Computed values

Within HSE, AlGa3NPAs2 in Cm, monoclinic is found to have a mixing energy relative to Ga4NPAs2 and Al4NPAs2 in the I-42m structure of -0.838 meV/atom. Al2Ga2NPAs2 in C2, monoclinic was studied in mBEEF, where its mixing energy relative to Ga4NPAs2 and Al4NPAs2 in the I-42m structure equals -1.791 meV/atom. Al3GaNPAs2 in Cm, monoclinic was studied in HSE, where its mixing energy relative to Ga4NPAs2 and Al4NPAs2 in the I-42m structure equals -1.715 meV/atom.